At the rev-vdW-DF2 level, Ti(CH3CH(CH3)O) adsorbed on Si-terminated C54-TiSi2(111) shows a shortest Ti-Si distance (adsorbate Ti, surface Si) of 2.58 Å, a shortest adsorbate-surface Ti-Ti bond length of 2.75 Å, a carbon–carbon bond length in the adsorbate of 1.52 Å, a r(Ti–O) within the adsorbate of 1.78 Å and a r(C–O) within the adsorbate of 1.43 Å.
According to rev-vdW-DF2, Ti(CH3)Cp adsorbed on Si-terminated TiSi(210) (axes b < c < a) has a shortest Ti-Si distance (adsorbate Ti, surface Si) of 2.45 Å, a shortest adsorbate-surface Ti-Ti bond length of 2.88 Å, a shortest C-Ti distance (adsorbate C, surface Ti) of 2.35 Å, a shortest H-Ti distance (adsorbate H, surface Ti) of 2.08 Å, a largest Ti-C bond length inside the adsorbate of 2.40 Å and a longest carbon-carbon bond length in the adsorbate of 1.43 Å.